With HSE06, we obtain for Cu2HgSiS2TeSe (space group P1) a me* of 0.15 m_e.
Calculations on Pd2 Ti1 (space group I4/mmm) (at 20 GPa) with PBEsol yield a density of states within about 0.2 eV of the Fermi energy of 0.623 states/eV per atom and an average vF of 3.609 10⁵ m/s.
With r2SCAN, we obtain for Ag1 Cu2 In1 Pd2 (space group P-6m2) (at 8 GPa) a density of states within about 0.2 eV of the Fermi energy of 0.334 states/eV per atom.
Calculations on InAlAs2 (space group P3m1) (-3% biaxial strain in the (11-20) plane) with r2SCAN yield a volume of 24.6 A^3/atom.
Calculations on Cu5 Ni2 Ru1 (space group C2/m) with MGGAC yield a net spin moment of 0.36 μB/atom.
Calculations on ordered Hf0.2Ti0.8N (space group I4/mmm) with TM yield a density of states within about 0.2 eV of the Fermi energy of 0.419 states/eV per atom.
With PBEsol, we obtain for Ni1 Ti1 Y1 (space group Pnma) (remark: without LO-TO splitting) a maximum zone-center phonon frequency (no LO-TO splitting) of 259 cm⁻¹.
Calculations on Au2 Ti1 (space group I4/mmm) (+0.75% biaxial strain in the (110) plane) with SOGGA yield a density of states within about 0.2 eV of the Fermi energy of 0.615 states/eV per atom, an average vF of 2.079 10⁵ m/s, a spin polarization near the Fermi level of 28.71 %, a maximum spin magnetic moment on a single atom of 0.228 μB, a strain energy per atom of 2.086 meV atom⁻¹ and a mean in-plane normal stress in the tension-positive convention of 2.877 GPa.
Calculations on Ba2 H3 N3 Sr4 (space group C2/m) (+1% biaxial strain in the (010) plane) with HSE06 yield a volume of 21.0 A^3/atom.
With r2SCAN, we obtain for Al1 Ga1 In1 Sc1 Se6 (space group R3) a hole effective mass (harmonic mean over directions) of 0.474 m_e, a Voigt–Reuss–Hill shear modulus of 17.23 GPa, a modulus of elasticity (Hill average) of 45.91 GPa, a C11 of 78.87 GPa and a C12 of 39.78 GPa.
With LDA, we obtain for Co1 Ir2 W1 (space group Amm2) a density of states within about 0.2 eV of the Fermi energy of 0.778 states/eV per atom, a spin polarization near the Fermi level of 2.26 % and a maximum spin magnetic moment on a single atom of 0.308 μB.
With PET-OMat-S (machine-learned potential), we obtain for Cu1 Zr1 (space group Pm-3m) a volume of 17.4 A^3/atom.
Calculations on KOsOBr4 (space group C2/m) with MS-PBEl yield a density of states within about 0.2 eV of the Fermi energy of 0.944 states/eV per atom.
With WC, we obtain for AuNiSn4 (space group I-4m2) a density of states within about 0.2 eV of the Fermi energy of 0.501 states/eV per atom.
Calculations on Co2 In2 Pd3 (space group C2/m) (+3% biaxial strain in the (100) plane) with PBEsol yield a net spin moment of 0.48 μB/atom.
Calculations on Al1 As1 In2 Sb2 (space group P3m1) with BEEF-vdW yield a volume of 32.6 A^3/atom.